MoRu2Si(110) surface [P4/mmm], 8.1 Å thin film by r2SCAN meta-GGA => density of states within about 0.2 eV of the Fermi energy 0.697 states/eV per atom